rev-vdW-DF2//r2SCAN+rVV10 run on a-InGaZnO4 with a surface OH coverage of 6.9 per nm², HfCl4 adsorbed on a full inhibitor layer of butanethiol (bound by BuSH + OH* → C4H9S* + H2O; 5.2 per nm²), less one molecule per cell,, surface cell area 1.16 nm² (remark: not checked against measurements; includes a rearrangement of the surface; one patch of a glass that a learned potential made; the slab has a lower form) finished: molecular adsorption energy (negative if bound) = -0.65 eV
r2SCAN meta-GGA run on amorphous In-Ga-Zn oxide (In:Ga:Zn = 1:3:2), O atom (bonded to 3 Ga and 1 Zn; 3.11 Å from the defect) at an O vacancy holding one H (charge -1; as H on metal; the missing O was bonded to 2 Ga and 1 Zn; nearest metals Zn at 1.9 Å, Ga at 2.0 Å, Ga at 2.7 Å, Ga at 3.2 Å and In at 3.4 Å) (remark: not checked against measurements; a learned potential made the glass; metals trap two of the electrons, and in HSE06 such forms are almost never as stable as charge +1; without the cell's charged background, about 0.2 eV higher per unit of positive charge; with the core hole its sign may differ) finished: initial-state O 1s binding-energy shift (relative to its element's mean in the defect-free film) = 0.03 eV, initial-state O 1s binding-energy shift (relative to the same atom without the defect) = -0.15 eV
rev-vdW-DF2//r2SCAN+rVV10 run on clean (110) surface of tungsten, reaction MoF6 → MoF5* + F* at a full inhibitor layer of butanethiol (bound by BuSH → C4H9* + S* + ½ H2; 2.7 per nm²), less one molecule per cell,, surface cell area 1.48 nm² (remark: not checked against measurements) finished: reaction energy (from the separated reactants to the adsorbed products) = -3.60 eV
DFT (PBEsol) run on TaSi2 (P6222), vacancies created by randomly removing Si atoms, concentration 5% on the silicon sublattice, 3.2 per 100 sites overall finished: density = 9.10 g/cm³, volume change from the perfect crystal with as many sites (uncertain by 0.5 points or more) = -0.5 %
r2SCAN meta-GGA run on indium zinc oxide (amorphous, 1 In per 2 Zn), O atom (bonded to 1 In and 3 Zn; 3.01 Å from the defect) at interstitial H (charge -1; as H on metal; nearest metals Zn at 1.5 Å, In at 2.2 Å, Zn at 2.5 Å, In at 2.6 Å and Zn at 2.8 Å) (remark: not checked against measurements; a learned potential made the glass; usually not the lowest form at this charge; includes a lasting rearrangement of the glass; without the cell's charged background, about 0.2 eV higher per unit of positive charge; with the core hole its sign may differ) finished: initial-state O 1s binding-energy shift (relative to its element's mean in the defect-free film) = 0.20 eV, initial-state O 1s binding-energy shift (relative to the same atom without the defect) = -0.06 eV
ωB97M-V//ωB97X-D3(BJ) run on gas-phase dissociative ionization e⁻ + W(SiMe3)F5 → W(SiMe3)F4⁺ + F + 2 e⁻ (remark: not checked against measurements; a ground state's spin is unsure) finished: thermochemical threshold energy at 0 K = 11.94 eV
HISS run on diamond cubic Si (Fd-3m), Se-vacancy complex, M_tot = 1 μ_B at q = +1, M_tot = 2 μ_B at q = 0 (remark: the spin is unsure; this method missed its lab check) finished: transition level above valence band (+1/0) = 0.73 eV, transition level below conduction band (+1/0) = 0.69 eV
PBEsol on r2SCAN+rVV10 geometries run on wurtzite Al0.67Sc0.33N(0001) film sandwiched between two Mo(110) electrodes under short-circuit boundary conditions, 8 cation planes thick, ordered alloy with zigzag chains of the rarer cation, bcc Mo strained to fit the film, abrupt single-domain model, with 2/3 N added for each outermost cation at its top interface, polarized toward the top interface (remark: the same calculation in HSE06 missed its lab check) finished: electron barrier (interface that the polarization points away from) = 0.83 eV, electron barrier (interface that the polarization points toward) = 1.36 eV, hole barrier (interface that the polarization points away from) = 2.04 eV, hole barrier (interface that the polarization points toward) = 1.52 eV
r2SCAN-D4/SMD//B3LYP-D4 run on aqueous cleavage of the Ge-Ge bond of Ge(GeH3)(OH)2-GeH3 (a cluster model of germanium) by water (helped by ethylenediamine), 3 additional explicit water molecules, 1 M etchant, associative mechanism (remark: this method missed its lab check) finished: Gibbs energy of the reactant complex relative to the separated reactants (25 °C) = 9.7 kJ/mol, Gibbs energy of the first intermediate relative to the separated reactants (adduct, 25 °C) = 44.6 kJ/mol, Gibbs energy of the second transition state relative to the separated reactants (Ge-Ge breaks, 25 °C) = 74.1 kJ/mol, Gibbs energy of the second intermediate relative to the separated reactants (with the bond broken and a new group on the center, 25 °C) = 56.4 kJ/mol, Gibbs energy of the third transition state relative to the separated reactants (H transfer, 25 °C) = 69.3 kJ/mol, Gibbs energy of the product complex relative to the separated reactants (25 °C) = 2.9 kJ/mol
RPBE ΔSCF on r2SCAN+rVV10 geometries run on pristine cobalt (0001) substrate, C atom (in C4H4S; bonded to H and 2 C, and to Co of the surface; C-C 1.41 to 1.45 Å, C-surface Co 2.06 Å) of reacted thiophene (rearranged), surface coverage 1.19 nm⁻² (remark: its lab check passed, but had no case like this; other products may be lower) finished: core-level C 1s binding energy (from the Fermi level, calibrated to one measured line) = 284.10 eV
PBE0-D3(BJ)//ωB97X-D3(BJ) run on reaction CHClBr2(g) + e⁻ → CHBr2⁺(g) + Cl(g) + 2e⁻ finished: thermochemical threshold energy at 0 K = 11.23 eV
RPBE//r2SCAN+rVV10 run on (110) surface of MgF2, reaction MgCl* + F* + HCl(g) → MgCl2* + HF(g) at a top Mg atom (originally bonded to 5 F), 1.58 nm² supercell (remark: not checked against measurements; a state may be metastable) finished: reaction energy of the ligand's uptake = 0.51 eV